Simulation summary

Zr2AgCuSi4 [P-4m2], -1% uniaxial strain along [110] / PBEsol / volume 15.8 Å³/atom